formula	case	functional	remark	nearest Cu neighbor distance of the Ta solute [Å]	nearest Ti neighbor distance of the Ta solute [Å]	Bader partial charge of the Ta impurity atom [e]	atomic magnetic moment of the Ta solute, Hirshfeld partitioning [Bohr magnetons]	V_Vor(Ta solute) [Å3]
interfacial Ta in the Cu(111)/Ti-TiN(111) coincidence interface (Ti-terminated TiN)	energetically preferred site, 0.66 nm² of interface per solute atom, 4:3 surface cells matched at 30°, mismatch strain of -2.4% and -2.4% taken up by TiN	DFT-r2SCAN	an idealized interface, with no sites tried inside the TiN	2.52	2.56	0.63	0.00	13.4